Calculated properties

Ru(0001) (clean surface), surface Ru atom (bonded to 9 Ru, and to N of the adsorbate; 0.1 Å above the adsorbate-free surface's top heavy atom) beside intact adsorbed NEt3, coverage 0.99 per nm² by r2SCAN+rVV10 → min. Ru-Ru bond distance 2.64 Å, largest bonded Ru–Ru distance 2.73 Å, ruthenium–nitrogen bond distance to the adsorbate 2.38 Å
rutile GeO2 (space group P42/mnm), Ta on Ge's site by DD-RSH-CAM (remark: this method missed its lab check on levels) → zero-phonon line (ZPL) for hole capture at q = 0 4.55 eV, lattice reorganization energy λ (h⁺ capture, initial q = 0) 0.88 eV, average phonon energy for hole capture in charge state 0 91 meV, lower bound on the electron–phonon coupling strength (Huang–Rhys S) for hole capture at defect charge 0 9.7, classical energy barrier for hole capture by multiphonon emission at charge 0 3.85 eV, peak photon energy emitted if hole capture by the 0 charge state is radiative 3.67 eV